Formula, Space group, Theory, Refractive index for 589 nm light polarised normal to the c axis, Index of refraction along c at a wavelength of 589 nm
rhombohedral potassium actinium neptunium sulfide (K4Ac3NpS8), No. 166, r²SCAN+rVV10 shifted to the HSE06 gap, 2.30, 2.07